We ran HISS on interstitial Ge (Ge_i) in diamond cubic silicon (net spin 1 μB at charge +1 and 0 μB at charge 0, in a metastable form at charge +1) (remark: one charge is never the lowest (negative U)) and found that its mass-weighted atomic displacement between the relaxed +1 and 0 charge states is 4.37 amu^½ Å and its maximum displacement of any atom between the q = +1 and q = 0 geometries is 0.57 angstrom.
We ran CCSD(T)//PBE0-D3(BJ) on the gas-phase reaction TiI(NMe2)3 → Ti(NMe2)3 + I and found that its bond dissociation enthalpy (BDE) at 298 K is 357.6 kJ/mol.
When the ligand-dissociation step Mo(cyclo[CCHCHCHCHCH])(C6H6)* ⟶ Mo(C6H6)* + cyclo[CCHCHCHCHCH]* at the Mo(110) surface is calculated with harmonic transition-state theory on optB88-vdW//rev-vdW-DF2 (remark: the same calculation in rev-vdW-DF2 missed its lab check on barriers; the barrier may be too low, as DFT didn't follow the whole path; the barrier may be far too high, as the path may not begin at the reactant's lowest pose), the log10 of the forward rate coefficient in s⁻¹ at 200 °C is 3.4, the log10 of the forward rate coefficient in s⁻¹ at 300 °C is 5.2, the log10 of the forward rate coefficient in s⁻¹ at 400 °C is 6.5 and the log10(k_rev/s⁻¹) at 300 °C, per site at unit coverages is 8.7.
We ran HSE06 on ZrO2:Li (6.25 cat%) in the monoclinic P21/c phase with compensating V_O on 4.69% of sites (stress-free, one quasi-random Zr30Li2O61 cell) and found that its mean static dielectric constant at fixed strain is 18.5, its smallest principal value of ε_r^S (static) is 16.2, its middle principal static relative permittivity at fixed strain is 19.3 and its largest principal low-frequency dielectric constant, clamped (fixed strain) is 20.0.
When gaseous MoCl(OH)⁺ (quartet, cation of: chloro(hydroxo)molybdenum) is calculated with ωB97X-D3(BJ), the Hirshfeld charge of the molybdenum atom is 0.99 e, the Hirshfeld charge of the chlorine atom is -0.01 e, the total Hirshfeld charge on the hydroxido ligand is 0.02 e, the Hirshfeld spin on Mo is 2.90, the Hirshfeld spin on Cl is 0.07 and the Hirshfeld fragment spin population ρ_spin of the hydroxo ligand is 0.03.
We ran HSE06 on r2SCAN geometries on a Ga atom (bonded to 4 O; 2.43 Å from the defect) at interstitial H (charge -1; as a hydroxyl; nearest metals Ga at 2.4 Å, Zn at 2.5 Å, Zn at 2.5 Å, In at 2.6 Å and In at 3.1 Å) in low-density a-InGaZnO4 (ρ = 5.24 g/cm³) (remark: such values missed their lab check; a learned potential made the glass; metals trap two of the electrons, and in HSE06 such forms are almost never as stable as charge +1; includes a lasting rearrangement of the glass) and found that its ⁷¹Ga quadrupolar coupling constant C_Q is 18.5 MHz.
We ran B3LYP-D4/C-PCM on the first intermediate in the aqueous cleavage of the Si-N bond of Si(NH2)3-NH2 (a cluster model of silicon nitride) by F⁻ with NH4⁺ (3 further explicit waters, etchant at 1 mol/L, its parts already together, associative path; at this point: adduct) and found that its Si(central)–N(leaving) bond length is 1.757 angstrom, its length of the new Si-F bond is 1.722 angstrom and its angle subtended at the central atom by the added group and the leaving group is 92 °.
When an Ir dopant on a W site (IrW) in tungstenite (tungsten disulfide) (space group P63/mmc, No. 194) is calculated with r2SCAN+rVV10, the Bader charge on Ir for defect charge state q = +1 is 0.38 e, the Bader charge on Ir for defect charge state q = 0 is 0.30 e and the Bader charge on Ir for defect charge state q = -1 is 0.27 e.